Calculations on Ba2ZnSnS5 in Cmc21 with r2SCAN+rVV10 yield an average partial charge on barium by Bader partitioning of 1.49 e, an average partial charge on zinc by Bader partitioning of 0.92 e, an average partial charge on tin by Bader partitioning of 1.67 e and an average partial charge on sulfur by Bader partitioning of -1.11 e.